Computed values

Task: estimate the optB88-vdW result for MoPd3Rh5 in Imm2 (remark: doubtful: it includes the strain energy of another functional's geometry).
Answer: mixing energy relative to MoPd8 and MoRh8 in the I4/mmm structure 46.45 meV/atom